We ran r2SCAN+rVV10 on the reaction Ga-O-H* + TiCl4 → Ga-O-TiCl3* + HCl (next cycle's ligand exchange; following O-H* + GaMe3 → O-GaMe2* + CH4 and then O-GaMe2* + H2O → O-GaMe(OH)* + CH4 and then O-GaMe(OH)* + H2O → O-Ga(OH)2* + CH4; the grafted Ga is bonded to one O and one OH of the surface) on (101) surface of α-cristobalite SiO₂ with 4.9 Q³ silanols per nm² (lateral cell size 1.63 nm²) (remark: the starting surface has a lower form) and found that its length of the newly formed Ti–O bond in the product is 1.72 angstrom.
We ran r2SCAN+rVV10 on the reaction O-H* + Ti(C5Me5)(OMe)3 → O-Ti(C5Me5)(OMe)2* + MeOH (first ligand exchange) on OH-terminated anatase TiO₂(001) with 4.7 terminal OH groups per nm² (lateral cell area of 1.28 nm²) and found that its Ti-O bond length of the newly formed bond in the product is 2.02 angstrom.